Relaxed structures from a DFT study of the reaction Ge-O + HCl → Ge-Cl + H-O of one molecule with one Ge-O bond in amorphous GeO2

They can include metastable forms, forms that only their symmetry keeps from distorting, and reference structures, such as a clean host or a free molecule. Many lattices were held, and may come from another functional. Learned potentials proposed many of the starting structures, and made any amorphous part.

A cell of the film after the reaction (1 Cl, 36 Ge, 1 H and 72 O atoms), relaxed in r2SCAN+rVV10:
110
Lattice="11.4426 -0.0676 -0.373 -0.0677 12.4195 0.459 -0.3731 0.459 12.6983" pbc="T T T"
O 5.995 0.141 0.178
O 9.973 7.981 0.701
O 3.053 10.285 0.793
Ge 9.824 11.563 0.76
Ge 11.059 1.762 0.919
O 1.018 2.818 0.902
O 9.623 2.775 1.058
O 6.047 7.034 1.221
Ge 7.386 5.899 1.317
Ge 7.031 0.177 1.564
O 7.138 4.212 1.615
O 11.034 10.711 1.715
O 0.878 6.102 1.927
O 8.683 12.27 1.882
Ge 8.269 2.985 2.163
O 1.543 8.75 2.157
O 7.102 1.696 2.425
Ge 9.373 7.962 2.35
Ge 2.728 9.988 2.505
O 8.399 6.526 2.611
O 8.611 9.512 2.57
O 0.024 0.969 2.803
O 6.3 11.283 2.973
Ge 0.891 7.432 3.076
O 4.123 9.288 3.263
O 10.763 7.745 3.383
O 2.041 11.328 3.402
Ge 0.303 11.667 3.441
O 9.071 3.402 3.664
Ge 7.433 10.166 3.694
O 6.636 8.782 4.34
O 4.92 6.67 4.476
O 1.906 7.423 4.512
Ge 4.938 8.429 4.528
O 11.149 10.901 4.567
O 6.797 4.565 4.834
O 8.227 11.103 4.932
Ge 8.316 3.787 5.191
Cl 4.964 1.852 5.512
O 11.237 2.64 5.528
O 0.819 5.251 5.7
Ge 5.951 5.865 5.652
Ge 9.794 11.078 5.671
H 8.512 1.426 5.832
O 9.85 0.267 5.937
O 7.904 2.201 5.939
Ge 1.23 6.906 6.056
O 1.29 0.412 6.234
O 9.451 4.708 6.161
O 11.174 7.579 6.179
O 4.583 8.986 6.151
Ge 11.148 4.225 6.267
O 7.186 6.924 6.327
Ge -0.165 1.219 6.817
O 4.9 5.353 6.965
O 9.822 9.917 6.968
O 2.159 10.064 6.987
Ge 6.287 1.988 7.188
O 2.479 7.235 7.228
Ge 3.315 8.771 7.322
Ge 10.471 8.396 7.539
O 7.023 0.417 7.556
Ge 1.953 11.626 7.738
O 6.882 3.593 7.75
Ge 7.505 7.266 8.02
O 11.023 1.581 8.138
O 9.237 7.352 8.196
O 0.303 4.356 8.296
Ge 5.727 4.765 8.419
O 5.069 2.084 8.531
O 6.789 8.807 8.459
O 3.432 12.203 8.454
O 2.274 2.306 8.761
O 3.943 8.805 8.946
O 0.679 11.499 8.941
Ge 3.633 1.232 8.988
O 6.797 6.034 9.058
Ge 0.67 2.87 9.174
O 0.166 8.712 9.231
O 8.497 11.158 9.53
O 4.412 4.623 9.57
Ge 5.523 9.195 9.601
Ge 6.98 12.036 9.565
O 5.661 10.914 9.899
Ge 0.597 10.182 10.091
O 6.996 0.788 10.414
O 4 0.841 10.665
O 8.781 8.61 10.749
O 2.177 10.12 10.849
O 0.391 3.173 10.858
Ge 9.175 10.316 10.895
O 10.89 10.639 10.931
O 5.673 8.366 11.138
Ge 5.575 1.339 11.293
Ge 4.495 4.237 11.283
O 5.792 3.078 11.514
O 3.064 3.373 11.846
O 10.386 6.3 11.76
Ge 9.095 7.446 12.027
Ge 1.401 3.852 12.125
O 1.573 5.598 12.154
O 4.812 5.686 12.178
O 0.708 8.434 12.313
O 10.375 1.016 12.355
O 7.695 6.48 12.385
Ge 4.85 7.425 12.358
O 8.539 11.03 12.364
Ge 2.198 9.392 12.452
O 3.267 8.033 12.7
Ge 0.495 6.778 12.859

A cell of the film after the gas was taken out (36 Ge and 72 O atoms), relaxed in r2SCAN+rVV10:
108
Lattice="11.4426 -0.0676 -0.373 -0.0677 12.4195 0.459 -0.3731 0.459 12.6983" pbc="T T T"
O 5.972 0.067 0.016
Ge 0.916 6.273 0.209
O 3.669 7.592 0.166
O 10.03 7.982 0.719
O 3.045 10.313 0.848
Ge 9.817 11.544 0.757
Ge 11.04 1.751 0.902
O 1 2.797 0.868
O 9.604 2.763 1.053
O 6.088 7.014 1.324
Ge 7.438 5.892 1.384
Ge 6.973 0.113 1.451
O 7.146 4.213 1.658
O 11.023 10.706 1.726
O 8.639 12.259 1.835
O 0.941 6.079 1.978
Ge 8.219 2.908 2.131
O 6.975 1.668 2.243
O 1.574 8.738 2.171
Ge 9.433 7.971 2.37
O 8.502 6.508 2.635
O 8.616 9.494 2.573
Ge 2.716 10.012 2.557
O -0.011 0.97 2.796
O 6.277 11.221 2.883
Ge 0.941 7.421 3.114
O 10.817 7.773 3.41
O 4.093 9.331 3.354
O 2.004 11.34 3.449
Ge 0.265 11.671 3.462
O 8.965 3.199 3.69
Ge 7.42 10.151 3.676
O 6.604 8.77 4.322
O 1.955 7.437 4.548
Ge 4.91 8.503 4.639
O 11.089 10.899 4.57
O 6.914 4.894 4.662
O 4.807 6.749 4.743
O 8.182 11.094 4.926
Ge 8.179 3.773 5.135
O 0.722 5.34 5.7
Ge 6.032 5.96 5.723
Ge 9.745 11.118 5.687
O 7.386 2.393 5.87
O -0.099 2.734 5.864
O 9.84 0.284 5.959
Ge 1.277 6.945 6.101
O 1.281 0.38 6.236
Ge 11.097 4.23 6.239
O 9.368 4.58 6.162
O 4.589 9.166 6.232
O 7.157 7.099 6.443
O -0.156 7.806 6.581
Ge -0.173 1.238 6.768
O 5.248 5.083 7.028
O 9.777 9.951 6.989
O 2.115 10.032 7.145
O 2.589 7.229 7.234
Ge 6.592 2.087 7.383
O 4.832 2.213 7.367
Ge 3.352 8.806 7.41
Ge 10.515 8.48 7.57
O 6.993 0.418 7.71
Ge 1.948 11.649 7.79
O 11.1 1.609 8.1
Ge 7.571 7.367 8.123
O 9.31 7.375 8.194
O 0.253 4.406 8.271
O 3.461 12.245 8.41
Ge 3.777 1.465 8.551
O 2.355 2.468 8.58
O 7.015 3.353 8.553
Ge 5.932 4.753 8.617
O 6.863 8.888 8.621
O 4.015 8.817 9.024
Ge 0.74 2.92 9.09
O 0.739 11.564 9.059
O 6.908 6.111 9.173
O 0.173 8.776 9.293
O 4.529 4.507 9.645
O 8.598 11.119 9.575
Ge 5.562 9.246 9.734
Ge 7.105 12.017 9.697
O 5.748 10.957 10.076
O 4.407 1.265 10.173
Ge 0.665 10.217 10.166
O 7.239 0.863 10.466
O 0.528 3.147 10.798
O 8.867 8.551 10.774
O 2.237 10.085 10.929
Ge 9.259 10.255 10.944
O 10.961 10.624 11.035
Ge 5.781 1.461 11.241
O 5.683 8.405 11.264
Ge 4.554 4.226 11.388
O 5.925 3.156 11.692
O 10.421 6.234 11.845
O 3.139 3.338 11.945
Ge 1.455 3.818 12.125
Ge 9.146 7.405 12.078
O 1.622 5.565 12.178
O 4.803 5.725 12.206
O 10.361 0.996 12.345
O 0.743 8.382 12.342
O 7.716 6.488 12.438
O 8.548 10.978 12.374
Ge 4.868 7.447 12.475
Ge 2.202 9.378 12.546

A cell of the film with the gas or its products, at a minimum along the reaction's path (1 Cl, 36 Ge, 1 H and 72 O atoms), relaxed in r2SCAN+rVV10:
110
Lattice="11.9924 -0.0531 -0.4534 -0.0619 13.0124 -0.0189 -0.4539 0.0146 11.75" pbc="T T T"
O 10.199 2.92 -0.361
Ge 7.84 6.16 -0.276
Ge 10.553 12.749 -0.34
Ge 1.155 11.561 0.083
O 6.147 6.475 0.183
O 6.091 2.438 0.356
Ge 11.761 3.288 0.372
O 11.754 0.807 0.547
O 4.664 12.897 0.51
O 11.636 5.056 0.599
O 9.163 12.623 0.703
O 8.757 5.411 0.981
O 4.525 10.122 0.996
Ge 8.394 11.061 0.957
H 1.159 8.832 1.12
Ge 10.363 5.688 1.643
Ge 5.21 11.62 1.577
Ge 5.531 3.157 1.839
O 4.143 4.271 1.765
O 9.582 10.102 1.811
O 6.924 11.373 1.846
O 1.313 11.819 1.812
O 10.476 7.406 1.926
O 2.53 1.253 2.095
Ge 0.942 0.479 2.266
Cl 1.405 8.512 2.341
O 6.857 4.15 2.42
O 0.036 2.784 2.51
Ge 9.521 8.623 2.74
O 7.798 8.29 2.892
O 5.129 1.913 3.042
O 4.475 12.142 3.076
Ge 3.827 0.75 3.209
O 10.451 4.82 3.179
Ge 3.711 4.771 3.393
Ge 11.211 3.26 3.524
O 3.073 6.385 3.606
O 0.373 0.467 3.922
O 2.61 3.543 3.985
O 5.257 8.08 3.983
O 9.914 2.199 4.074
Ge 6.767 4.618 4.119
O 10.212 8.963 4.304
Ge 6.945 7.798 4.351
O 5.069 4.727 4.515
O 7.511 6.136 4.592
O 3.093 0.638 4.815
Ge 3.838 7.431 4.802
O 1.531 11.135 4.774
O 7.436 3.255 4.947
Ge 1.472 12.851 5.078
O 2.587 8.567 5.266
O 0.256 3.263 5.391
Ge 9.048 2.831 5.456
Ge 1.946 3.651 5.596
Ge 10.982 8.34 5.729
O 7.387 8.785 5.739
O -0.161 6.87 5.97
Ge 1.774 9.924 6.012
O 9.919 4.223 6.111
O 2.126 5.3 6.134
O 4.453 6.692 6.287
O 0.997 0.329 6.686
O 0.21 9.531 6.705
O 8.625 1.744 6.768
O 2.688 2.687 6.836
O 9.832 8.056 7.018
Ge 1.001 6.213 7.107
O 5.858 1.45 7.307
Ge 8.109 8.285 7.257
O 2.591 10.785 7.294
O 6.995 4.117 7.46
Ge 2.015 1.326 7.712
Ge 7.272 2.388 7.717
Ge 10.554 4.431 7.74
O 7.174 6.903 7.823
Ge 3.851 7.272 7.821
O 4.551 8.885 7.841
O 5.306 11.624 7.848
O 2.075 7.335 7.948
O 0.167 5.169 8.245
Ge 5.07 0.277 8.335
Ge 4.019 10.487 8.257
O 3.332 0.389 8.365
Ge 7.682 5.366 8.482
O 10.602 2.922 8.62
O 9.435 5.466 8.603
O 7.948 9.446 8.563
O 1.069 1.913 9.046
O 4.502 6.384 9.199
O 7.816 2.344 9.389
Ge 9.512 2.227 9.794
O 9.902 0.522 9.89
O 5.649 0.614 9.956
O 3.688 10.778 9.952
O 7.129 5.104 10.114
Ge 7.434 9.057 10.193
O 5.709 8.794 10.321
Ge 1.544 1.685 10.72
Ge 4.793 7.322 10.671
O 3.235 2.132 10.839
O 8.216 7.654 10.935
O 10.973 11.287 11.048
O 1.343 12.961 10.954
O 3.245 8.021 11.107
O 7.736 10.536 11.057
Ge 4.68 1.247 11.256
Ge 3.177 9.768 11.29
O 1.447 10.066 11.398
O 0.711 2.962 11.604

A cell of the film with the gas or its products, at a minimum along the reaction's path (1 Cl, 36 Ge, 1 H and 72 O atoms), relaxed in r2SCAN+rVV10:
110
Lattice="11.9924 -0.0531 -0.4534 -0.0619 13.0124 -0.0189 -0.4539 0.0146 11.75" pbc="T T T"
O 10.202 2.901 -0.377
Ge 10.531 12.723 -0.356
Ge 1.134 11.517 0.055
O 6.173 6.455 0.154
O 6.092 2.465 0.322
Ge 11.765 3.248 0.363
O 11.751 0.776 0.511
O 4.707 12.906 0.531
O 11.656 5.009 0.622
O 9.169 12.596 0.726
O 8.77 5.385 0.943
O 4.481 10.124 1.029
Ge 8.404 11.028 0.959
Ge 10.36 5.633 1.643
Ge 5.219 11.605 1.584
O 4.137 4.303 1.732
Ge 5.525 3.188 1.801
O 9.599 10.057 1.791
O 6.928 11.317 1.848
O 1.281 11.799 1.798
O 10.506 7.338 1.971
O 2.52 1.223 2.058
Ge 0.923 0.482 2.252
O 6.853 4.17 2.396
O 0.031 2.711 2.498
Cl 1.133 8.88 2.646
H 1.262 10.176 2.599
Ge 9.543 8.584 2.73
O 7.818 8.246 2.866
O 5.121 1.937 2.997
O 4.483 12.153 3.078
Ge 3.835 0.764 3.174
O 10.422 4.734 3.163
Ge 3.7 4.801 3.361
Ge 11.2 3.188 3.516
O 3.071 6.425 3.575
O 0.371 0.421 3.912
O 2.603 3.561 3.941
O 5.279 8.063 3.971
O 9.906 2.124 4.066
Ge 6.761 4.614 4.101
Ge 6.968 7.783 4.337
O 10.175 8.946 4.313
O 5.06 4.743 4.482
O 7.519 6.117 4.598
O 3.096 0.702 4.782
Ge 3.861 7.425 4.801
O 1.647 11.16 4.781
O 7.422 3.232 4.906
Ge 1.505 12.876 5.069
Ge 9.024 2.786 5.426
O 0.269 3.2 5.364
O 2.687 8.578 5.391
Ge 1.948 3.645 5.558
Ge 10.992 8.349 5.722
O 7.401 8.782 5.718
O -0.164 6.872 5.984
Ge 1.804 9.937 6.027
O 9.927 4.164 6.066
O 2.107 5.306 6.062
O 4.466 6.666 6.283
O 1.015 0.342 6.672
O 8.597 1.713 6.747
O 0.211 9.566 6.654
O 2.684 2.714 6.83
O 9.852 8.092 7.027
Ge 1.008 6.186 7.094
Ge 8.123 8.295 7.241
O 5.839 1.454 7.301
O 7.007 4.112 7.425
O 2.557 10.773 7.364
Ge 2.022 1.347 7.706
Ge 7.26 2.382 7.702
Ge 10.561 4.383 7.694
O 7.195 6.906 7.801
Ge 3.856 7.264 7.809
O 5.291 11.616 7.836
O 4.55 8.877 7.862
O 2.08 7.282 7.964
O 0.188 5.088 8.19
Ge 5.068 0.269 8.329
Ge 4.016 10.477 8.282
O 3.332 0.401 8.357
Ge 7.705 5.363 8.44
O 9.46 5.453 8.534
O 7.944 9.455 8.546
O 10.587 2.885 8.596
O 1.067 1.898 9.048
O 4.528 6.384 9.185
O 7.803 2.344 9.374
Ge 9.496 2.209 9.781
O 9.855 0.497 9.88
O 5.657 0.595 9.949
O 3.73 10.771 9.983
O 7.172 5.095 10.077
Ge 7.457 9.055 10.181
O 5.735 8.795 10.333
Ge 1.547 1.653 10.718
Ge 4.815 7.321 10.656
O 3.237 2.1 10.838
O 8.244 7.649 10.915
O 7.764 10.535 11.046
O 10.953 11.264 11.023
O 1.341 12.933 10.962
O 3.27 8.008 11.112
Ge 4.699 1.24 11.25
Ge 3.169 9.753 11.301
Ge 7.41 6.167 11.438
O 1.446 10.045 11.372
O 0.72 2.933 11.603

A cell of the film with the gas or its products, at a minimum along the reaction's path (1 Cl, 36 Ge, 1 H and 72 O atoms), relaxed in r2SCAN+rVV10:
110
Lattice="11.9924 -0.0531 -0.4534 -0.0619 13.0124 -0.0189 -0.4539 0.0146 11.75" pbc="T T T"
O 10.186 2.982 -0.329
Ge 8.004 6.133 -0.195
Ge 10.408 12.783 -0.172
Ge 3.453 9.341 0.035
O 6.324 6.402 0.299
O 4.908 12.657 0.323
O 5.968 2.456 0.419
Ge 11.758 3.376 0.374
O 11.782 0.737 0.563
O 11.708 5.146 0.625
Cl 1.535 8.92 0.857
O 1.698 11.83 0.952
O 9.087 12.64 0.954
O 8.898 5.471 1.126
Ge 8.389 11.034 1.145
O 4.501 9.952 1.3
Ge 5.207 11.519 1.612
O 4.195 4.461 1.741
Ge 10.509 5.779 1.752
Ge 5.51 3.27 1.874
Ge 1.16 0.184 1.952
O 2.604 1.195 2.018
O 9.62 10.123 1.995
O 6.89 11.214 2.011
O 10.656 7.493 2.084
O -0.006 2.824 2.477
O 6.878 4.193 2.471
Ge 9.608 8.638 2.911
O 7.899 8.236 3.05
O 4.488 12.216 3.044
O 5.092 2.051 3.101
Ge 3.865 0.818 3.205
O 10.608 4.915 3.288
Ge 3.715 4.96 3.356
Ge 11.229 3.276 3.516
O 0.556 0.001 3.595
O 3.124 6.581 3.654
O 2.556 3.734 3.824
O 9.894 2.231 4.019
Ge 6.754 4.637 4.178
O 5.331 8.136 4.189
O 5.044 4.816 4.514
Ge 7.018 7.791 4.51
O 10.281 8.986 4.484
O 7.525 6.109 4.737
O 3.1 0.675 4.777
O 7.415 3.258 4.992
Ge 3.893 7.479 4.976
O 1.712 11.061 4.953
Ge 1.531 12.792 4.989
O 0.337 3.123 5.325
Ge 9.038 2.793 5.44
Ge 1.987 3.685 5.472
O 2.63 8.553 5.536
Ge 11.033 8.35 5.915
O 7.497 8.755 5.897
O 10.009 4.104 6.115
O 2.096 5.311 6.093
O -0.151 6.871 6.124
Ge 1.845 9.932 6.277
O 4.485 6.689 6.446
O 1.018 0.432 6.539
O 2.882 2.7 6.588
O 8.617 1.716 6.759
O 0.254 9.54 6.91
Ge 1.015 6.123 7.197
O 9.911 8.088 7.236
O 5.97 1.165 7.292
Ge 8.172 8.239 7.431
Ge 2.102 1.434 7.523
O 6.889 4.051 7.508
O 2.603 10.809 7.575
Ge 7.236 2.309 7.712
Ge 10.601 4.251 7.767
O 7.251 6.833 7.95
Ge 3.858 7.186 8.004
O 2.088 7.147 8.148
O 4.413 8.837 8.169
O 3.3 0.411 8.265
O 0.19 5.032 8.288
Ge 5.023 0.234 8.446
Ge 7.689 5.239 8.54
O 5.171 11.504 8.526
O 9.45 5.271 8.602
O 10.651 2.744 8.668
O 7.962 9.426 8.706
Ge 3.827 10.373 8.75
O 1.321 2.335 8.802
O 4.632 6.288 9.314
O 7.813 2.433 9.369
H -0.109 9.942 9.787
O 5.555 0.989 9.922
Ge 9.469 2.224 9.861
O 0.716 10.44 9.916
O 9.62 0.501 10.063
O 7.265 5.051 10.223
O 0.756 0.198 10.343
Ge 7.476 9.058 10.349
O 3.274 10.456 10.423
Ge 1.384 1.828 10.482
O 5.757 8.756 10.499
Ge 4.938 7.213 10.794
O 3.037 1.934 11.035
O 8.327 7.655 11.021
O 10.721 11.29 11.125
Ge 0.416 11.666 11.128
O 7.765 10.53 11.23
Ge 4.59 1.229 11.342
O 3.376 7.691 11.38
O 0.61 3.051 11.482

A cell of the film after the reaction (1 Cl, 36 Ge, 1 H and 72 O atoms), relaxed in r2SCAN+rVV10:
110
Lattice="11.9924 -0.0531 -0.4534 -0.0619 13.0124 -0.0189 -0.4539 0.0146 11.75" pbc="T T T"
O 10.182 2.968 -0.331
Ge 7.991 6.135 -0.189
Ge 10.42 12.776 -0.168
Ge 3.454 9.373 0.051
O 6.315 6.422 0.307
O 5.035 12.656 0.302
O 5.923 2.492 0.396
Ge 11.757 3.366 0.363
O 11.809 0.739 0.534
O 11.703 5.135 0.618
Cl 1.554 8.959 0.915
O 1.751 11.873 0.878
O 9.121 12.632 0.982
O 8.892 5.472 1.128
Ge 8.418 11.027 1.164
O 4.535 9.965 1.297
Ge 5.252 11.526 1.611
O 4.186 4.482 1.745
Ge 10.507 5.769 1.748
Ge 1.191 0.189 1.92
Ge 5.497 3.287 1.869
O 2.626 1.205 2.025
O 9.649 10.107 2.002
O 6.924 11.196 2.039
O 10.664 7.479 2.093
O -0.007 2.812 2.468
O 6.871 4.202 2.467
Ge 9.617 8.624 2.92
O 4.516 12.227 3.031
O 5.097 2.068 3.104
O 7.905 8.238 3.057
Ge 3.885 0.822 3.21
O 10.601 4.9 3.281
Ge 3.714 4.98 3.362
Ge 11.228 3.265 3.506
O 0.516 12.983 3.536
O 3.12 6.598 3.672
O 2.547 3.757 3.815
O 9.896 2.223 4.021
Ge 6.752 4.64 4.176
O 5.335 8.144 4.201
O 5.042 4.822 4.519
Ge 7.022 7.794 4.517
O 10.281 8.974 4.495
O 7.525 6.109 4.738
O 3.113 0.649 4.775
O 7.419 3.262 4.986
Ge 3.896 7.491 4.992
O 1.692 11.047 4.958
Ge 1.532 12.78 4.967
O 0.336 3.124 5.317
Ge 9.04 2.793 5.439
Ge 1.983 3.695 5.464
O 2.633 8.558 5.564
Ge 11.03 8.339 5.929
O 7.502 8.749 5.909
O 10.012 4.099 6.124
O 2.097 5.308 6.116
O -0.148 6.864 6.131
Ge 1.831 9.933 6.294
O 1.006 0.436 6.506
O 4.486 6.7 6.462
O 2.886 2.691 6.557
O 8.613 1.716 6.755
O 0.245 9.531 6.93
Ge 1.009 6.117 7.214
O 9.91 8.066 7.249
O 5.973 1.156 7.27
Ge 8.171 8.228 7.444
Ge 2.095 1.433 7.491
O 6.875 4.05 7.508
O 2.59 10.819 7.584
Ge 7.228 2.308 7.703
Ge 10.597 4.235 7.779
O 7.254 6.823 7.964
Ge 3.849 7.194 8.018
O 3.288 0.4 8.225
O 2.081 7.142 8.165
O 4.392 8.848 8.199
O 0.18 5.031 8.306
Ge 5.01 0.244 8.427
O 5.161 11.517 8.543
Ge 7.68 5.224 8.555
O 9.44 5.237 8.627
O 10.655 2.719 8.67
O 7.967 9.421 8.715
O 1.337 2.348 8.775
Ge 3.812 10.39 8.765
O 4.628 6.302 9.329
O 7.812 2.437 9.36
H -0.124 9.915 9.792
O 5.515 1.056 9.883
Ge 9.462 2.211 9.859
O 0.707 10.404 9.913
O 9.587 0.486 10.076
O 7.245 5.045 10.236
O 0.69 0.193 10.262
Ge 1.349 1.811 10.447
Ge 7.482 9.063 10.36
O 3.255 10.495 10.437
O 5.76 8.777 10.51
Ge 4.932 7.239 10.802
O 8.323 7.651 11.024
O 2.982 1.836 11.061
O 10.738 11.285 11.131
Ge 0.418 11.669 11.086
O 7.79 10.529 11.246
Ge 4.581 1.232 11.33
O 3.367 7.726 11.373
O 0.6 3.045 11.456

A cell of the film with the gas or its products, at a minimum along the reaction's path (1 Cl, 36 Ge, 1 H and 72 O atoms), relaxed in r2SCAN+rVV10:
110
Lattice="11.4426 -0.0676 -0.373 -0.0677 12.4195 0.459 -0.3731 0.459 12.6983" pbc="T T T"
O 5.884 0.048 -0.043
Ge 9.774 11.625 0.722
O 10.002 7.964 0.769
Ge 10.954 1.847 0.905
O 0.934 2.863 0.856
O 2.966 10.316 0.86
O 9.428 2.747 1.001
O 6.059 7.086 1.276
Ge 6.883 0.087 1.394
Ge 7.364 5.91 1.364
O 7.005 4.243 1.667
O 10.981 10.799 1.688
O 8.553 12.265 1.802
O 1.236 6.185 1.867
Ge 8.047 2.897 2.078
O 6.819 1.649 2.18
O 1.357 8.864 2.309
O 11.322 0.969 2.42
Ge 9.407 7.905 2.42
Ge 2.605 10.048 2.572
O 8.393 6.494 2.656
O 8.693 9.474 2.667
O 6.241 11.167 2.821
Ge 0.938 7.386 3.114
Cl -0.006 4.202 3.34
O 10.783 7.547 3.428
O 3.971 9.317 3.353
O 1.956 11.447 3.411
Ge 0.206 11.744 3.44
H 10.374 3.559 3.475
Ge 7.403 10.141 3.649
O 8.783 3.119 3.675
O 6.56 8.744 4.226
O 11.041 10.945 4.545
O 1.938 7.293 4.551
Ge 4.873 8.521 4.599
O 6.824 4.88 4.688
O 4.758 6.77 4.743
O 8.116 11.107 4.914
Ge 8.142 3.827 5.149
O 11.07 2.639 5.626
Ge 5.972 5.988 5.738
Ge 9.688 11.075 5.667
O 7.472 2.446 5.985
O 9.38 4.763 5.996
O 9.77 0.173 6.065
O 0.963 5.17 6.054
Ge 1.324 6.866 6.145
O 1.211 0.45 6.212
O 4.635 9.206 6.198
Ge 11.037 4.239 6.342
O 7.125 7.11 6.44
Ge 11.167 1.114 6.476
O -0.172 7.639 6.599
O 9.708 9.807 6.87
O 2.137 10.099 6.998
O 5.185 5.128 7.054
O 2.631 7.298 7.231
O 4.793 2.26 7.328
Ge 6.553 2.134 7.425
Ge 3.365 8.885 7.351
Ge 10.494 8.401 7.537
O 6.927 0.456 7.729
Ge 1.914 11.683 7.703
Ge 7.535 7.386 8.123
O 11.085 1.477 8.201
O 9.273 7.349 8.221
O -0.039 4.314 8.44
O 3.393 12.305 8.382
Ge 3.711 1.532 8.503
O 2.289 2.545 8.531
O 6.93 3.391 8.617
Ge 5.857 4.801 8.647
O 6.842 8.922 8.599
O 0.673 11.501 8.928
O 3.979 8.945 8.982
Ge 0.664 2.858 9.139
O 6.843 6.156 9.185
O 0.168 8.748 9.242
O 8.557 11.127 9.556
O 4.459 4.556 9.681
Ge 5.537 9.292 9.705
Ge 7.081 12.047 9.705
O 4.364 1.34 10.12
Ge 0.63 10.211 10.096
O 5.727 10.989 10.097
O 7.207 0.896 10.472
O 8.851 8.562 10.804
O 0.54 3.026 10.854
O 2.207 10.161 10.869
Ge 9.235 10.272 10.926
O 10.936 10.651 10.959
Ge 5.726 1.487 11.212
O 5.656 8.401 11.205
Ge 4.514 4.248 11.421
O 5.884 3.17 11.702
O 10.431 6.265 11.874
O 3.119 3.36 12.018
O 1.591 5.585 12.036
Ge 1.426 3.834 12.124
Ge 9.136 7.413 12.109
O 4.791 5.747 12.235
O 10.292 1.096 12.331
O 0.712 8.461 12.306
O 7.715 6.466 12.448
Ge 4.832 7.48 12.434
O 8.54 11.015 12.35
Ge 2.181 9.443 12.476
Ge 0.591 6.786 12.829
O 3.25 8.089 12.773

A cell of the film with the gas or its products, at a minimum along the reaction's path (1 Cl, 36 Ge, 1 H and 72 O atoms), relaxed in r2SCAN+rVV10:
110
Lattice="11.4426 -0.0676 -0.373 -0.0677 12.4195 0.459 -0.3731 0.459 12.6983" pbc="T T T"
O 5.881 0.083 -0.012
O 9.938 8.02 0.696
Ge 9.731 11.584 0.73
O 0.912 2.837 0.848
O 2.957 10.346 0.825
Ge 10.957 1.788 0.882
O 9.521 2.8 1.034
O 5.999 7.043 1.301
Ge 6.881 0.143 1.422
Ge 7.352 5.923 1.362
O 7.06 4.245 1.638
O 10.934 10.745 1.703
O 8.55 12.302 1.804
O 0.849 6.107 1.952
Ge 8.128 2.933 2.104
O 1.493 8.765 2.139
O 6.879 1.701 2.209
Ge 9.343 8.008 2.347
O 11.343 0.941 2.407
Ge 2.628 10.044 2.535
O 8.415 6.544 2.613
O 8.531 9.531 2.563
O 6.19 11.252 2.857
Ge 0.853 7.452 3.082
O 4.009 9.364 3.328
O 10.732 7.809 3.381
O 1.913 11.366 3.432
Ge 0.177 11.708 3.44
O 8.871 3.214 3.67
Ge 7.33 10.188 3.66
Cl 2.799 2.976 4.137
O 6.518 8.809 4.312
O 1.861 7.472 4.521
O 10.994 10.941 4.548
O 6.82 4.92 4.636
Ge 4.822 8.538 4.616
H 1.644 2.868 4.702
O 4.715 6.785 4.714
O 8.087 11.143 4.905
Ge 8.067 3.78 5.107
O 0.595 5.391 5.676
Ge 5.925 5.98 5.696
Ge 9.651 11.171 5.662
O 7.261 2.401 5.827
O -0.104 2.777 5.85
O 9.75 0.351 5.911
Ge 1.172 6.992 6.071
O 1.189 0.404 6.216
Ge 10.999 4.267 6.228
O 9.262 4.552 6.156
O 11.188 7.794 6.181
O 4.491 9.201 6.207
Ge 11.188 1.205 6.379
O 7.055 7.115 6.418
O 5.144 5.106 7.005
O 9.693 10.017 6.974
O 2.014 10.062 7.119
O 2.486 7.262 7.205
Ge 6.486 2.101 7.353
O 4.729 2.241 7.359
Ge 3.253 8.836 7.382
Ge 10.415 8.533 7.545
O 6.89 0.43 7.677
Ge 1.855 11.674 7.771
O 10.986 1.658 8.074
Ge 7.473 7.386 8.096
O 9.212 7.419 8.155
O 0.158 4.443 8.256
O 3.369 12.267 8.392
Ge 3.676 1.487 8.536
O 2.243 2.477 8.548
O 6.928 3.372 8.51
Ge 5.84 4.768 8.587
O 6.759 8.905 8.595
O 3.911 8.843 8.997
O 0.647 11.6 9.043
Ge 0.643 2.954 9.075
O 6.821 6.123 9.144
O 0.071 8.816 9.272
O 4.444 4.522 9.625
O 8.499 11.139 9.551
Ge 5.459 9.265 9.709
Ge 7.004 12.033 9.667
O 5.649 10.975 10.057
O 4.297 1.292 10.162
Ge 0.572 10.251 10.151
O 7.137 0.887 10.428
O 0.442 3.177 10.782
O 8.778 8.579 10.753
O 2.145 10.115 10.911
Ge 9.165 10.284 10.924
O 10.866 10.661 11.017
Ge 5.684 1.48 11.214
O 5.586 8.419 11.234
Ge 4.473 4.247 11.369
O 5.841 3.173 11.669
O 10.334 6.263 11.823
O 3.055 3.364 11.927
Ge 1.374 3.848 12.109
O 1.54 5.596 12.149
Ge 9.061 7.435 12.058
O 4.72 5.745 12.19
O 10.281 1.035 12.323
O 0.654 8.41 12.316
O 7.63 6.517 12.417
O 8.458 11.015 12.352
Ge 4.777 7.468 12.455
Ge 2.112 9.407 12.529
O 3.206 8.077 12.843
Ge 0.46 6.759 12.882
